| Formula | Space group | Method | Remark | Alloy formation enthalpy from the P31m parent compounds Ti₃Co₃GeSi₂ and Ti₃Pt₃GeSi₂ [meV per atom] |
|---|---|---|---|---|
| Ti₃CoPt₂GeSi₂ | Amm2 | DFT-LDA | doubtful: it includes the strain energy of another functional's geometry | -0.571 |